* Pb<sub>3</sub>Mg<sub>3</sub>P<sub>2</sub>TeO<sub>14</sub> in P321, fluorine replacing oxygen (site 3 of 3), substitution level 1/28: DFT-PBEsol calculated largest spacing between adjacent energy levels near the Fermi level 2.175 eV, calculated E<sub>LUMO</sub> − E<sub>HOMO</sub> 0.404 eV [lab value: undoped Pb3Mg3P2TeO14 (trigonal, P321): band gap = 4.96 eV]
* TiGeO<sub>4</sub> in Cm, neutral vacancy on the oxygen sublattice (site 1 of 8), periodic cell with 36 atoms: DFT-HSE06 calculated largest spacing between adjacent energy levels near the Fermi level 3.377 eV, calculated E<sub>LUMO</sub> − E<sub>HOMO</sub> 3.377 eV